Simulation summary

With r²SCAN+rVV10, we obtain for LaRhBiO6 (space group P312) a volume of 14.3 Å³/atom.